Task: estimate the RPBE//r²SCAN+rVV10 result for the reaction H(g) + CH3* → CH4(g) (abstraction by a radical) at a surface Si atom at a step's edge on H-precovered 4H-SiC(0001̄) surface with bilayer steps, bare only where the reaction needs open sites (neighbouring Si site occupied by H, cell area 2.62 nm²) (remark: not checked against measurements).
Answer: adsorption energy before reaction (negative if bound) 0.08 eV, reaction energy (from the separated reactants to the adsorbed products, before desorption) -1.51 eV and desorption energy of the gaseous product -0.07 eV

Q: What does rev-vdW-DF2 give for the reaction OCFO* → CFO* + O* on Cu(111)?
A: The O-C distance in the transition state (breaking bond) is 1.90 Å, the magnitude of the transition state's imaginary frequency (rigid slab) is 368 cm-1, the net Bader charge on the adsorbate in the transition state is -1.18 e and the zero-point correction to the forward barrier is -0.09 eV.

Task: estimate the r²SCAN+rVV10 result for the reaction PH2* → PH* + H* (decomposition of an adsorbed fragment; the group's H moves to a surface C atom that is bonded to its site) at the two atoms of one dimer (C-PH2 and bare C) on otherwise H-covered diamond(001)-2×1 (1.01 nm² cell).
Answer: zero-point correction to the activation barrier -0.09 eV and zero-point correction to the reaction energy 0.07 eV

Q: What does harmonic transition-state theory on rev-vdW-DF2 give for the reaction HCOOH* + I* → HCOO* + HI* on Mo(110) precovered with 5.3 I per nm² (1.12 nm² cell) (remark: this method missed its lab check on clean surfaces' barriers; the layer rearranges into a higher form than its reference, and a lower one may exist)?
A: The log10 of the forward rate constant in s⁻¹ (200 °C, per site at unit coverages) is 0.3, the log10 of the forward rate constant in s⁻¹ (300 °C, per site at unit coverages) is 2.8, the log10 of the forward rate constant in s⁻¹ (400 °C, per site at unit coverages) is 4.5 and the log10 of the backward rate constant in s⁻¹ (300 °C, per site at unit coverages) is 6.7.

Task: estimate the PBE0-D3(BJ)/SMD//B3LYP-D4 result for the reaction of the F⁻ anion with SiH₂(GeH₃)–GeH₃ (model compound for SiGe) that cleaves the Si–Ge linkage in water (no further explicit waters, etchant at 1 mol/L, associative path) (remark: this method missed its lab check; rough, as its top isn't a saddle; with so few waters the barrier may be far off; ωB97M-V's barriers for Ge and SiGe are far above those from measured etch rates).
Answer: Gibbs energy barrier at 25 °C (largest rise from the reactants or any minimum reached first) 35.7 kJ/mol and log10 of the Eyring rate per bond in s⁻¹ (25 °C, 1 mol/L of etchant) 6.5

Task: estimate the DD-PBE0 on HSE06 geometries result for Y substituting for Ge next to Al substituting for Ge (YGe–AlGe) in quartz-type germanium dioxide (charge -1, spin 1/2, about C1 symmetry, nucleus: O with 1 Al at 1.72 Å and 1 Ge at 1.72 Å, 2.63 Å from the atom with the most spin).
Answer: isotropic ¹⁷O hyperfine coupling a -0.85 MHz, axial ¹⁷O hyperfine coupling b (A∥ = a + 2b) -5.65 MHz, quadrupole coupling eQVzz/h of ¹⁷O -6.35 MHz and net spin on the atom (in its Voronoi cell) 0.028 electrons

Task: estimate the r²SCAN+rVV10 result for ZrO₂ + 12.5 at.% Gd (cation basis), orthorhombic Pbca, antipolar, with 3.12% of O sites empty to balance the dopant charge (on a (111) polar-phase template at -2% epitaxial strain, in its own energetically favored orientation, one Zr₂₈Gd₄O₆₂ quasirandom configuration).
Answer: mean Bader charge of Gd 2.21 e, mean Bader charge of Zr 2.68 e and mean Bader charge of O -1.35 e

Q: What does binary-encounter-Bethe (BEB) theory on G0W0 levels//ωB97X-D3(BJ) give for gaseous WHCl3 (name: trichlorohydridotungsten) (remark: not checked against measurements)?
A: The total electron-impact ionization cross section at 70 eV is 15.8 Å², the total electron-impact ionization cross section at 100 eV is 15.1 Å², the total electron-impact ionization cross section at 200 eV is 11.7 Å², the total electron-impact ionization cross section at 500 eV is 6.72 Å² and the total electron-impact ionization cross section at 1000 eV is 4.04 Å².

Q: What does r²SCAN on r²SCAN+rVV10 geometries give for intact adsorbed SiMe2(NMe2)2 on Ru(0001) slab with H adatoms in threefold fcc sites at full monolayer coverage (θ = 0.99 nm⁻²) (remark: at best metastable, as a reacted form is lower)?
A: The work function with the adsorbate is 4.18 eV.

Task: estimate the r²SCAN+rVV10 with HSE06 band edges result for Ge substituting for Cd (GeCd) in sphalerite-type cadmium telluride (under the most favourable growth conditions for the dopant, Δμ_Ge = 0 eV and Δμ_Cd = -0.9 eV relative to the elemental phases) (remark: not checked against measurements).
Answer: formation energy with Fermi level at valence band top (charge +2) -0.18 eV, formation energy with Fermi level at valence band top (charge +1) 0.20 eV, formation energy with Fermi level at valence band top (charge 0) 0.96 eV and formation energy with Fermi level in mid gap 0.96 eV

Task: estimate the DD-PBE0 on HSE06 geometries result for Zn substituting for Al next to Ti substituting for Al (ZnAl–TiAl) in 2H-aluminum nitride (net charge -1, electron spin 1/2, roughly Cs local symmetry).
Answer: net spin on all the Al atoms 0.05 electrons, net spin on all the N atoms 0.07 electrons, net spin on all the Ti atoms 0.88 electrons and net spin on all the Zn atoms 0.00 electrons

Q: What does HSE06 give for a H interstitial defect next to P substituting for Si (Hᵢ–P(Si)) in HfSiO₄ (hafnium silicate) (I4₁/amd, tetragonal) (charge -1, spin 1/2, about C1 symmetry, nucleus: O with 1 P at 1.78 Å and 2 Hf at 2.09 to 2.23 Å, 1.78 Å from the atom with the most spin) (remark: this charge is never the stable one)?
A: The principal ¹⁷O hyperfine value (smallest in size) is -97.4 MHz, the principal ¹⁷O hyperfine value (middle in size) is -98.0 MHz, the principal ¹⁷O hyperfine value (largest in size) is -135 MHz and the core-polarization part of the isotropic ¹⁷O hyperfine coupling is 8.34 MHz.

Q: What does r²SCAN-D4//ωB97X-D3(BJ) give for the gas-phase abstraction MoH2Cp2 + F → MoHCp2 + HF (remark: the same calculation in ωB97M-V missed its lab check on transition metals' reaction enthalpies)?
A: The reaction enthalpy at 298 K is -274.8 kJ/mol.

Q: What does rev-vdW-DF2 give for the reaction Co(tmeda)Cl2* + SiCl3* → Co(tmeda)Cl* + SiCl4* on Si-terminated CoSi2(111) (tmeda: tetramethylethylenediamine) (remark: this method missed its lab check; close to its periodic image, so may depend on the cell's size; further bonds break past the saddle)?
A: The activation barrier from the separately adsorbed reactants is 0.51 eV.

Task: estimate the r²SCAN on r²SCAN+rVV10 geometries result for intact adsorbed N2H4 on bare GaN(10-10) (coverage 1.01 per nm²).
Answer: shift of the vacuum level by the adsorbate (relative to the adsorbate-free surface) -1.41 eV

Task: estimate the RPBE//rev-vdW-DF2 result for the reaction Ta(NH3)Cp2* → Ta(NH3)(Cp)* + (Cp)* on N-terminated ε-TaN(10-11) (remark: this method puts whole depositions too far uphill).
Answer: reaction energy (each species adsorbed separately) -0.86 eV

Q: What does LC-ωPBE-D3(BJ)/SMD//B3LYP-D4 give for the aqueous cleavage of the Si-O bond of Si(OH)3-OH by water (no further explicit waters, etchant at 1 mol/L, associative path) (remark: this method missed its lab check)?
A: The Gibbs energy of the reactant complex relative to the separated reactants (25 °C) is 7.4 kJ/mol, the Gibbs energy of the first transition state relative to the separated reactants (Si-O forms, 25 °C) is 109.0 kJ/mol, the Gibbs energy of the intermediate relative to the separated reactants (adduct, 25 °C) is 104.0 kJ/mol, the Gibbs energy of the second transition state relative to the separated reactants (Si-O breaks and H transfer, 25 °C) is 138.9 kJ/mol and the Gibbs energy of the product complex relative to the separated reactants (25 °C) is 8.6 kJ/mol.

Task: estimate the r²SCAN result for an O atom (bonded to 3 In; 3.45 Å from the defect) at an O vacancy (charge 0; the missing O was bonded to 4 In; nearest metals In at 1.8 Å, In at 1.9 Å, In at 2.4 Å, In at 2.5 Å and Ga at 3.5 Å) in amorphous In-Ga oxide (In:Ga = 2:1) (remark: not checked against measurements; a learned potential made the glass; with the core hole its sign may differ).
Answer: initial-state O 1s binding-energy shift (relative to its element's mean in the defect-free film) -0.45 eV and initial-state O 1s binding-energy shift (relative to the same atom without the defect) -0.10 eV

Q: What does LAK on r²SCAN geometries give for an O atom (bonded to 2 In, 1 Ga and 1 Zn; 3.19 Å from the defect) at an O vacancy (charge +2; the missing O was bonded to 2 In and 2 Zn; nearest metals In at 1.8 Å, Zn at 2.0 Å, Zn at 2.3 Å, In at 3.0 Å and Ga at 3.3 Å) in amorphous 2:3:1 indium-gallium-zinc oxide (remark: such values missed their lab check; a learned potential made the glass)?
A: The quadrupole coupling C_Q of ¹⁷O is 3.11 MHz.

Task: estimate the HSE06 result for N substituting for O next to Al substituting for Y (NO–AlY) in C-type yttrium oxide (charge +2, spin 1/2, on the Y site with 6 O at a mean 2.28 Å, about C1 symmetry, nucleus: O with 3 Y at 2.18 to 2.20 Å, 2.99 Å from the atom with the most spin).
Answer: net p spin on the atom (in its PAW sphere) 0.017 electrons

Q: What does HSE06 give for Ir substituting for Ti (IrTi) in rutile (titanium dioxide) (M_tot = 2 μ_B at q = +3, M_tot = 3 μ_B at q = +2) (remark: the spin is unsure; depends on the cell's size; such values missed their lab check)?
A: The emission width at 0 K (electron capture at charge +3) is 0.47 eV.

Q: What does HSE06 give for In_Hf point defect close to the interface of amorphous HfO₂ on amorphous InGa₃Zn₂O₈ (at a depth of 1.4 Å in amorphous HfO₂ from interface 2, 6-fold coordinated by O) (remark: one site in one model; a metastable level; involves a charge at which the stack's own anions bond to each other; not converged with the cell's size; this method missed its lab check; includes rebonding)?
A: The mass-weighted displacement ΔQ between the charge states (+1/0) is 5.4 amu^½ Å.

Task: estimate the PBEsol on rescaled r²SCAN geometries result for a free-standing 3.1 nm thick (111) film of TiSi2 (Fddd) (with a the shortest axis and c the longest, 50 atomic layers, both faces Si-terminated and cut 0.28 Å above the next Si layer, 300 K, current along [10-1]) (remark: not checked against measurements; partly reconstructed from the ideal cut).
Answer: ballistic conductance per width 17.7 G₀/nm, ballistic conductance per cross-sectional area 0.443 ×10¹⁵ S/m², ratio to the bulk's ballistic conductance per area 0.757 and ratio to the bulk's conductivity (at the same constant relaxation time) 0.496

Q: What does PBEsol give for the band of the bend of CH bonded to two C and Hf (mixed with the C-C stretch of CH bonded to two C and Hf; the 3rd highest in wavenumber of 6 such; 4 modes per cell) at the reacting site after the step O-H* + HfCp2Me2 → O-Hf(C5H5)2Me* + CH4 on (101)-oriented alpha-cristobalite SiO₂ with 4.9 Q3 Si-OH surface sites per nm² (lateral cell size 1.6 nm²) (remark: not checked against measurements; the product may have lower forms)?
A: The infrared intensity (per cell, field normal to the surface) is 11 km/mol.